At the PBEsol level, orthorhombic SrO₂ (100) (Cmcm) (5.2 Å thick film) shows a surface energy per unit area of 0.39 J/m². According to HSE06, fluorite-type Sn₂Pt (110) (9.1 Å thick film) (remark: doubtful: it includes the strain energy of another functional's geometry) has a surface energy per unit area of 0.64 J/m².